Compound, Space group, Theory, Result
Zr4TaRu5, #123, DFT (r2SCAN), mean Bader basin volume (Zr) 13.0 Å³; mean Bader basin volume (Ta) 13.9 Å³; mean Bader basin volume (Ru) 20.8 Å³
Co3Si4, #12, DFT (r2SCAN), mean Bader basin volume (Co) 11.8 Å³; mean Bader basin volume (Si) 12.8 Å³
CaGdNi2Al4, Amm2, DFT (r2SCAN), mean Bader basin volume (Ca) 13.8 Å³; mean Bader basin volume (Gd) 19.1 Å³; mean Bader basin volume (Ni) 27.3 Å³; mean Bader basin volume (Al) 14.6 Å³
AgInSnSe3, #63, r²SCAN+rVV10, mean Bader basin volume (Ag) 22.0 Å³; mean Bader basin volume (In) 16.5 Å³; mean Bader basin volume (Sn) 23.3 Å³; mean Bader basin volume (Se) 28.9 Å³
Ca8ZnGa2, #12, DFT (r2SCAN), mean Bader basin volume (Ca) 19.2 Å³; mean Bader basin volume (Zn) 67.7 Å³; mean Bader basin volume (Ga) 60.2 Å³
La5Ru2Ge, #140, DFT (r2SCAN), mean Bader basin volume (La) 25.2 Å³; mean Bader basin volume (Ru) 27.3 Å³; mean Bader basin volume (Ge) 35.1 Å³
HfPtAu, I4mm, DFT (r2SCAN), mean Bader basin volume (Hf) 12.2 Å³; mean Bader basin volume (Pt) 20.6 Å³; mean Bader basin volume (Au) 20.2 Å³
Ca2Ni4IrSb3, #115, DFT (r2SCAN), mean Bader basin volume (Ca) 13.5 Å³; mean Bader basin volume (Ni) 15.2 Å³; mean Bader basin volume (Ir) 23.3 Å³; mean Bader basin volume (Sb) 24.6 Å³
Hf2Ni5Cu2, #12, DFT (r2SCAN), mean Bader basin volume (Hf) 13.1 Å³; mean Bader basin volume (Ni) 12.9 Å³; mean Bader basin volume (Cu) 12.0 Å³
CaLaCr2O6, #31, r²SCAN+U, mean Bader basin volume (Ca) 11.4 Å³; mean Bader basin volume (La) 16.7 Å³; mean Bader basin volume (Cr) 7.0 Å³; mean Bader basin volume (O) 11.6 Å³
Ba2NF, #160, DFT (r2SCAN), mean Bader basin volume (Ba) 26.9 Å³; mean Bader basin volume (N) 19.2 Å³; mean Bader basin volume (F) 18.0 Å³
alpha-Sr2CrO4, #139, r²SCAN+U, mean Bader basin volume (Sr) 16.0 Å³; mean Bader basin volume (Cr) 6.6 Å³; mean Bader basin volume (O) 13.2 Å³